Simulation summary

trigonal ordered NaSe0.75S0.25 [P3m1] was studied in r2SCAN meta-GGA, where its electron effective mass m* equals 0.43 m₀.
Within r2SCAN meta-GGA, triclinic ordered BaMg0.5Zn2.5 [P1] is found to have a λ_dip (reflectance) of 480 nm and a reflectivity at the dip of 55 %.
Within r²SCAN+rVV10, vacancy-ordered double perovskite (NH4)2TeBr6 is found to have an average volume per atom of 17.7 A^3/atom.
Within r2SCAN meta-GGA, A15 V3Pd [Pm-3n] is found to have a plasma frequency ω_p of 2.42 eV, a v_F,rms of 1.95 ×10⁵ m/s and a ρ·λ of 17.9 ×10⁻¹⁶ Ω m².